Calculated properties

Q: What does RPBE give for scandium impurity at the CSL Σ7 (21-30)[0001] symmetric tilt boundary in close-packed hexagonal ruthenium (one segregated atom for every 0.61 nm² of boundary) (remark: the same calculation in r2SCAN missed its lab check)?
A: The E_seg at the most favorable segregation site, relative to a substitutional site in bulk Ru (negative if bound) is -1.97 eV.